First-principles data

DD-r2SCAN run on monoclinic HfO2 [P21/c], complex formed by a S substitutional on O and a Hf-site vacancy, in its lowest form at each charge (remark: not checked against measurements) finished: P_min (q = -4, E_F at VBM), lowest principal value of the elastic dipole tensor P_ij (P > 0 for expansion) = 5.1 eV, elastic dipole tensor, middle principal component, q = -4, E_F at VBM, positive if the defect expands the lattice = 12.2 eV, largest principal value of the elastic dipole tensor in charge state -4 with the Fermi level at the VBM (positive for lattice expansion) = 26.4 eV
HSE06 hybrid DFT run on c-In2O3, complex formed by a Mg substitutional on In and a Zn substitutional on In, in its lowest form at each charge (remark: the pair may not be bound; not checked against measurements) finished: P_min (q = -2, E_F at VBM), lowest principal value of the elastic dipole tensor P_ij (P > 0 for expansion) = -6.7 eV, elastic dipole tensor, middle principal component, q = -2, E_F at VBM, positive if the defect expands the lattice = -6.0 eV, largest principal value of the elastic dipole tensor in charge state -2 with the Fermi level at the VBM (positive for lattice expansion) = -5.7 eV